When KBa2MnTe4Br in I4/mcm is calculated with GGA-PBE, the enthalpy of formation is -1.12 eV/atom.
We ran r²SCAN on cubic Be6Pd2B in Fm-3m and found that its ρ is 5.39 g/cc, its energy relative to competing phases is 269 meV/atom, its cohesion energy is 4.20 eV/atom and its N(EF) is 0.18 per eV per atom.
Experimentally, CoO (Fm-3m) has a density of 6.44 g/cm³ (single crystal, 298 K). We ran r²SCAN+U on tetragonal cobalt monoxide in P4_2/mnm and found that its ρ is 4.97 g/cc and its energy relative to competing phases is 38 meV/atom.
We ran r²SCAN on TiSiTe3 in P-1 and found that its ρ is 5.08 g/cc and its cohesion energy is 3.74 eV/atom.
We ran r²SCAN+rVV10 on cubic Be4LiNa3F12 in Ia-3 and found that its enthalpy of formation is -3.35 eV/atom.
We ran r²SCAN on KBaRuO4 in C2/m and found that its enthalpy of formation is -1.90 eV/atom.
We ran HSE on cubic InCuK2Cl6 in Fm-3m and found that its calculated Eg^dir is 1.26 eV.
We ran r²SCAN+rVV10 on V2F7 in Imma and found that its ρ is 3.22 g/cc, its energy relative to competing phases is 16 meV/atom and its cohesion energy is 4.98 eV/atom.
We ran r²SCAN on lithium niobite (LiNbO2) and found that its ρ is 5.75 g/cc and its cohesion energy is 6.03 eV/atom.
When NaGdCuI5 in C2 is calculated with r²SCAN, the enthalpy of formation is -1.19 eV/atom.
We ran r²SCAN on orthorhombic Cu3Pd2Y in Imm2 and found that its volume is 15.6 A^3/atom.
When orthorhombic barium nickelate in Pnma (spin-restricted) is calculated with GGA-PBE, the ρ is 5.88 g/cc and the cohesion energy is 4.90 eV/atom.
We ran r²SCAN on rhombohedral Fe3MnSi in R3m and found that its largest local moment is 2.76 μ_B, its saturation magnetisation μ_0M_s is 1.94 T, its magnitude of the spin polarisation P at the Fermi energy is 14 % and its magnetic energy difference ΔE = E_other − EFM (lowest-energy other order) is 38.8 meV per magnetic atom.
We ran r²SCAN on lithiated spinel VLiO2 and found that its enthalpy of formation is -2.54 eV/atom.
We ran r²SCAN on hexagonal ReNb4N3H2 in P-6m2 and found that its calculated band-gap energy is 0.00 eV.
When Ca4Ga3 in P4/nmm is calculated with r²SCAN, the net magnetic moment μ is 0.13 μB/atom.